| formula | space group | system | method | remark | work function [eV] |
|---|---|---|---|---|---|
| WTe2 | - | Bi substituting for Te in a sheet, 1 in 24 | LDA | - | 5.1 |
| tetragonal Sc5PtAu4 | P4/mmm, tetragonal | (101) facet, d_slab = 13.2 Å | GGA-PBEsol | - | 3.6 |
| tetragonal WMo2Co2 | I4mm, tetragonal | (100) facet, d_slab = 10.8 Å | r²SCAN | - | 4.0 |
| tetragonal HfZrNb2Sn2 | I4mm, tetragonal | (100) facet, d_slab = 6.0 Å | SOGGA | - | 4.2 |
| Sc4SnBiN2 | P-6m2 | (11-20) surface, 6.6 Å film | HSE | - | 3.4 |
| tetragonal gadolinium chromate(V) | I41/amd, tetragonal | (110) facet, d_slab = 7.6 Å | HSE12s | doubtful: this k-mesh is coarse for a metal | 6.4 |
| hexagonal Ti3Pd3Ge2Si | P-62m, hexagonal | (10-10) facet, d_slab = 22.6 Å | HSE | - | 3.6 |
| La2IrGe | - | (100) thin film, around 11 Å in thickness, indices relative to the ordered structure's axes, outermost La exchanged for Y | HSE | - | 3.4 |
| tetragonal Zr2Sb | I4/mmm, tetragonal | (100) facet, d_slab = 6.1 Å | r2SCAN+SOC | - | 3.6 |
| Ta2WO6 | P42/mnm | (001) surface, 8.5 Å film | r²SCAN | - | 3.1 |
| tetragonal Sn4S5 | I4/m, tetragonal | (001) facet, d_slab = 11.1 Å | r²SCAN | - | 4.7 |
| monoclinic ZrTaSnSe6 | Cm, monoclinic | 2D sheet, 2-layer slab | r2SCAN+D3(BJ) | doubtful | 5.4 |
| hexagonal Ag5Se | P-62m, hexagonal | (10-10) facet, d_slab = 17.5 Å | LDA | - | 5.3 |
| NbRu3 | - | (0001) film, about 9 Å thick | mTASK | - | 3.8 |
| monoclinic CoNiInSb | P21, monoclinic | (100) facet, d_slab = 9.7 Å | HSE | - | 4.5 |
| HfPtNiIn | - | (110) film, about 9 Å thick, with Cd for the outermost In | optB88-vdW | - | 4.4 |
| ScMnRuSi2 | I-4m2 | (100) surface, 5.8 Å film | r²SCAN | - | 4.3 |
| monoclinic Ta5Ru | C2/m, monoclinic | (100) facet, d_slab = 19.4 Å | OFR2 | - | 4.0 |
| orthorhombic Ir5Rh | Amm2, orthorhombic | (110) facet, d_slab = 3.5 Å | BLYP | - | 4.3 |
| orthorhombic Fe3PtNi2 | Pmma, orthorhombic | (100) facet, d_slab = 5.5 Å | r²SCAN | - | 4.8 |
| Ti2MoCu | Fm-3m | (110) surface, 8.7 Å film | TM | - | 4.5 |
| tetragonal Ti4TaRu3Al2 | P4mm, tetragonal | (110) facet, d_slab = 4.3 Å | HSE | - | 4.3 |
| Pt3TeSe5 | - | Sb substituting for Te in a sheet, 1 in 4 | vdW-DF3-opt2 | doubtful | 5.7 |
| monoclinic NiAu2 | C2/m, monoclinic | (001) facet, d_slab = 13.4 Å | LDA | - | 5.0 |